Computed values

[r²SCAN+rVV10] Im-3m V(100) on Pnnm Ti2Se(100): work of separation W_sep = 3.44 J m⁻², shortest nearest-neighbour distance across the interface = 2.35 angstrom, contact potential difference V_CPD = -0.0419 eV
[HSE06+SOC] InxAl1−xP (x = 0.875)/indium phosphide heterojunction on InP(110): conduction band step from In0.875Al0.125P to InP = -0.128 eV, valence band step from InP to In0.875Al0.125P = -0.0246 eV, computed band gap Eg of In0.875Al0.125P = 1.54 eV, computed band gap Eg of InP = 1.38 eV
[r²SCAN+rVV10] ordered Ga0.75Al0.25N (space group Pm, No. 6), (0 0 1) face: surface energy σ = 2.11 J m⁻²
[r²SCAN+rVV10] Fm-3m Cu(100) on Pm-3m TbZn(100), fit 3: work of separation W_sep = 3.40 J m⁻², shortest nearest-neighbour distance across the interface = 2.42 angstrom, contact potential difference V_CPD = 0.283 eV
[r²SCAN+rVV10] cubic cobalt disilicide (111) on top of rhombohedral calcium carbonate (0001): shortest nearest-neighbour distance across the interface = 1.82 angstrom, interface dipole potential = 1.65 eV
[r²SCAN+rVV10] P6/mmm YB2(10-11) on Pca21 ZrO2(100): shortest nearest-neighbour distance across the interface = 1.48 angstrom, interface dipole potential = -0.813 eV
[r²SCAN+rVV10 with HSE06 band edges] cubic zinc sulfide (110) deposited on orthorhombic OsAs2(001), lattice match 2: valence band step from OsAs2 to ZnS = -1.15 eV, conduction band step from OsAs2 to ZnS = 0.996 eV
[r²SCAN+rVV10] SrO-terminated strontium titanate (001)–copper(001) interface (remark: this method failed a lab check: a work of adhesion's change between two substrates): work of separation W_sep = 0.970 J m⁻², work of adhesion (capped at twice the metal surface energy) = 0.968 J m⁻², Young's contact angle = 121 deg
[HSE06 with r²SCAN's spin-orbit shift] gallium selenide/MoxW1−xSe2 (x = 0.75) van der Waals heterostructure: computed band gap Eg of Mo0.75W0.25Se2 = 1.78 eV, computed band gap Eg of GaSe = 2.98 eV
[r²SCAN+rVV10] rhombohedral Pt3Te4(0001) on top of orthorhombic La4O4Se3(100) (remark: this method failed a lab check: work of separation): work of separation W_sep = 0.372 J m⁻²
[r²SCAN+rVV10] hexagonal scandium diboride (11-20) on top of kesterite CZTS(100): shortest nearest-neighbour distance across the interface = 1.91 angstrom, interface dipole potential = -1.03 eV
[r²SCAN+rVV10 with HSE06 band edges] P42/mnm TiO2(100) on I41/a NbO2(100): valence band step from NbO2 to TiO2 = -2.04 eV, conduction band step from NbO2 to TiO2 = -0.177 eV
[r²SCAN+rVV10 with HSE06 band edges] hexagonal tantalum disulfide (0001) on rock-salt lithium fluoride (100) (remark: this method failed a lab check: a barrier's change between two metals on one substrate): n-type Schottky barrier = 8.82 eV, p-type Schottky barrier = 3.03 eV
[r²SCAN+rVV10] benitoite-type BaTiSi3O9(0001) on top of tetragonal bismuth oxytelluride (112): work of separation W_sep = 1.06 J m⁻², shortest nearest-neighbour distance across the interface = 2.09 angstrom, interface dipole potential = 1.45 eV
[r²SCAN+rVV10 with HSE06 band edges] strontium hafnate (001)–chromium(110) interface: n-type Schottky barrier = 1.17 eV
[r²SCAN+rVV10 with HSE06 band edges] fcc silver(110) on double perovskite tricalcium tungstate (010), lattice match 3 (remark: this method failed a lab check: a barrier's change between two metals on one substrate): n-type Schottky barrier = 0.769 eV, p-type Schottky barrier = 3.85 eV
[r²SCAN+rVV10 with HSE06 band edges] hexagonal NbAu2(11-20) on tetragonal copper cadmium germanium selenide (001) (remark: this method failed a lab check: a barrier's change between two metals on one substrate): n-type Schottky barrier = 0.409 eV, p-type Schottky barrier = 0.419 eV
[r²SCAN+rVV10] fcc platinum(111) on top of orthorhombic GaO2H(100): shortest nearest-neighbour distance across the interface = 2.37 angstrom, interface dipole potential = 0.983 eV
[r²SCAN+rVV10] Ni(001) on N-ended TaN(10−12) (tungsten carbide structure): work of separation W_sep = 2.91 J m⁻², work of adhesion (capped at twice the metal surface energy) = 2.91 J m⁻², Young's contact angle = 90.0 deg, interfacial distance = 1.46 angstrom
[r²SCAN+rVV10 with HSE06 band edges] rhombohedral NaInS2(10-14) deposited on sulvanite-type copper vanadium selenide (100): valence band step from Cu3VSe4 to NaInS2 = -0.646 eV
[r²SCAN+rVV10] tetragonal tin(110) on top of cubic trimolybdenum silicide (110), lattice match 2: work of separation W_sep = 3.47 J m⁻², shortest nearest-neighbour distance across the interface = 2.78 angstrom, contact potential difference V_CPD = 0.650 eV
[r²SCAN+rVV10] delafossite PtCoO2(0001) on top of tetragonal Ca4As2O(001) (remark: this method failed a lab check: work of separation): work of separation W_sep = 2.75 J m⁻²
[r²SCAN+rVV10] I4/mmm Na2HgO2(110) on F-43m ZnSe(110): work of separation W_sep = 0.477 J m⁻², shortest nearest-neighbour distance across the interface = 1.98 angstrom, interface dipole potential = -2.10 eV
[r²SCAN+rVV10] P-31m BaSb2O6(10-12) on C2/c Y2MoO6(100): work of separation W_sep = 1.51 J m⁻², shortest nearest-neighbour distance across the interface = 1.98 angstrom, interface dipole potential = 0.636 eV